Calculated properties

Task: estimate the PBEsol result for ordered Mg0.5Cd0.5Te (R3m) ((0001) plane strained biaxially by +1.5%).
Answer: cell parameter a 4.647 Å, cell parameter along the c axis 22.06 Å, volumetric mass density 4.733 g/cm^3, mean nearest-neighbour distance 2.803 Å, smallest first-neighbour distance of tellurium 2.793 Å and d_max from Te to its first coordination shell 2.833 Å

Task: estimate the optB88-vdW result for Cs4PF (Pmn21) (remark: doubtful: it relaxed to a cell whose proportions differ from the given one's by over 8%).
Answer: calculated energy band gap 0.09 eV

Q: What does PBEsol give for ordered AuCl0.5Br0.5 (Amm2)?
A: The average volume per atom is 20.8 Å3/atom.

Task: estimate the r²SCAN+rVV10 result for FeVS2Se2 (P-6m2).
Answer: calculated energy band gap 0.00 eV

Task: estimate the PBE result for Cr2VAs2I2 (C2/m).
Answer: net spin moment 1.29 Bohr magnetons per atom

Task: estimate the r2SCAN result for Hg8WSSe6 (P3m1) (remark: doubtful: it includes the strain energy of another functional's geometry).
Answer: formation energy from the elements 0.16 eV per atom

Q: What does revPBE give for V6SiAs (Pm-3) (remark: doubtful: it includes the strain energy of another functional's geometry)?
A: The formation energy from the elements is -0.45 eV per atom.

Q: What does PET-OMAD-S (machine-learned potential) give for Pt3Hg (Pm-3m) ((111) plane strained biaxially by +1.6%) (remark: without LO-TO splitting)?
A: The maximum zone-center phonon frequency (no LO-TO splitting) is 173 cm^-1.

Q: What does LDA give for BaCd2S3 (Cmmm) (under 4 GPa)?
A: The electronic DOS in a window of about ±0.2 eV centered on the Fermi energy is 0.153 states/eV per atom.

Task: estimate the PBE result for CuAu-ordered GaP0.5As0.5 ((100) plane strained biaxially by -1%).
Answer: average volume per atom 21.9 Å3/atom

Q: What does Stillinger-Weber (force field) give for ordered Cd0.25Hg0.25Zn0.5Te (I-4)?
A: The elastic modulus C44 is 23.09 GPa, the VRH Poisson's ratio is 0.327, the polycrystalline longitudinal sound velocity is 3.365 km/s, the polycrystalline transverse sound velocity is 1.706 km/s and the Debye temperature ΘD from the average sound velocity is 181.2 K.

Q: What does PBEsol give for ordered Sn0.2Si0.8C (R3m)?
A: The cell parameter a is 3.175 Å, the cell parameter along the c axis is 39.17 Å, the volumetric mass density is 4.239 g/cm^3 and the mean nearest-neighbour distance is 1.901 Å.

Task: estimate the MACE-MPA-0 (machine-learned potential) result for Co2NiSi6 (I4/mmm) (+2% [100] uniaxial strain).
Answer: average volume per atom 13.2 Å3/atom

Q: What does PBEsol give for zinc-blende ZnS ((001) plane strained biaxially by -2.4%)?
A: The strain energy Es is 7.144 meV per atom and the mean biaxial stress (tension positive) is -2.410 GPa.

Task: estimate the LDA result for Hf2NbTiO8 (Pmm2).
Answer: calculated energy band gap 0.00 eV

Task: estimate the PET-MAD-S 1.6 (machine-learned potential) result for WTiCSi (R3m).
Answer: G_Hill 96.22 GPa, modulus of elasticity (Hill average) 249.1 GPa, elastic modulus C11 297.2 GPa, elastic modulus C12 123.2 GPa, elastic modulus C13 156.8 GPa and elastic modulus C33 367.9 GPa

Task: estimate the LDA result for YGaAl2N4 (C2/m) (-0.5% [100] uniaxial strain).
Answer: electron effective mass 0.43 m0

Q: What does HSE06@PBE give for S (P3221) (-0.75% biaxial strain in the (0001) plane)?
A: The calculated energy band gap is 2.87 eV.
In the lab, unstrained S (Fddd) shows a band gap of 2.6 eV (300 K).

Q: What does GW (G₀W₀@LDA) give for GaAlAs2 (P3m1)?
A: The calculated energy band gap is 1.25 eV.

Q: What does SevenNet-0 (machine-learned potential) give for rutile-type silicon dioxide?
A: The formation energy from the elements is -2.65 eV per atom.
In the lab, SiO2 (P42/mnm) shows a formation enthalpy of -874.4 kJ/mol, or -3.0207 eV/atom (stishovite, 298 K).

Q: What does PBEsol give for Ba2SrTi3O9 (Cmmm) (-0.5% biaxial strain in the (001) plane)?
A: The strain energy Es is 0.782 meV per atom and the mean biaxial stress (tension positive) is -1.873 GPa.

Q: What does PBE give for Ge2Sc2S5 (P-3m1)?
A: The electron effective mass is 0.38 m0.

Task: estimate the PBE result for Li8ZrO6 (R-3) (under 9 GPa).
Answer: hole effective mass (harmonic mean over directions) 1.549 m0

Task: estimate the PBE0@PBE result for Ca4SiIBr3 (P-43m).
Answer: calculated energy band gap 1.73 eV